DFT results

r2SCAN gives Zr segregated at the Σ5 (210)[001] symmetric tilt grain boundary in fcc Rh (one impurity atom per 0.81 nm²) (remark: not checked against measurements; the host has moments that may be an artifact) a free-surface segregation energy from a substitutional site in bulk Rh (negative if bound) (solute at its most stable site on either fracture surface) of -0.48 eV.
r2SCAN gives interfacial W in the Rh(111)/Ta-TaN(0001) coincidence interface (Ta-terminated TaN, WC structure type) (1.00 nm² of interface per solute atom, surface cell ratio 16:13, relative rotation 13.9°, residual TaN strain 1.5% / 1.5%) (remark: not checked against measurements; an idealized interface, with no sites tried inside the TaN; the host has moments that may be an artifact; the conductor would break within itself first) a free-surface segregation energy from a substitutional site in bulk Rh (negative if bound) (solute on the TaN fracture surface) of 2.67 eV.
r2SCAN predicts that Ta at the coincidence interface of Rh(111) with N-terminated wurtzite AlN(000-1) (one solute atom per 0.75 nm², matched at 4:3 surface cells, rotated by 30°, AlN strained by -0.1% and -0.1%) (remark: not checked against measurements; an idealized interface, with no sites tried inside the AlN; includes a transfer of charge that parted faces wouldn't have) has a free-surface segregation energy from a substitutional site in bulk Rh (negative if bound) (solute on the AlN fracture surface) of -1.31 eV.